r2SCAN+rVV10 run on tetragonal (P42/nmc) HfO2 with La on 12.5% of the cation sites and compensating vacancies on 3.12% of the O sites, clamped to the polar phase's (001) plane at +2% biaxial strain, in its own lowest orientation, one quasi-random Hf28La4O62 cell (remark: not checked against measurements; the tetragonal cell is distorted, and is tetragonal only on average) finished: minimum pseudocubic lattice parameter = 5.079 Å, b_pc (a_pc ≤ b_pc ≤ c_pc) = 5.196 Å, longest pseudocubic lattice constant = 5.374 Å
HSE06 run on monoclinic gallia, Ta dopant on a Ga site (Ta_Ga), charge +1, spin 1/2, on the Ga site with 6 O at a mean 2.00 Å, about Cs symmetry, nucleus: Ga with 4 O at 1.82 to 1.89 Å, 3.49 Å from the atom with the most spin, mean of 2 alike (remark: sensitive to the k-mesh) finished: ⁶⁹Ga nuclear quadrupole coupling eQV_zz/h = 19.3 MHz, asymmetry of the EFG tensor = 0.45, net unpaired spin inside the atomic Voronoi polyhedron = 0.001 electrons
r²SCAN run on Ir (space group Fm-3m), cleavage through a sheet of Al on Ir sites in the (111) plane, 3.91 Al per nm² or 1 per 4 primitive cells of the plane, neutral cell, cut between atomic planes 2.22 Å apart (remark: not checked against measurements) finished: change in work of separation per Al solute atom vs. the undoped crystal, without surface relaxation = 0.00 eV, σ_max of the rigid traction–separation curve = 41.4 GPa, peak traction change Δσ_max/σ_max,0 relative to the pure crystal = -2.4 %
r²SCAN run on amorphous In-Ga-Zn oxide (In:Ga:Zn = 1:1:2), Zn atom (bonded to 3 O; to 4 O without the defect; 2.68 Å from the defect) at an O vacancy (charge 0; the missing O was bonded to 1 In, 1 Ga and 2 Zn; nearest metals Ga at 1.6 Å, In at 1.6 Å, Zn at 2.7 Å, Zn at 2.9 Å and Ga at 3.1 Å) (remark: such values missed their lab check; a learned potential made the glass) finished: C_Q (e²qQ/h) of ⁶⁷Zn = 54.7 MHz, asymmetry η_Q of the quadrupole coupling tensor = 0.55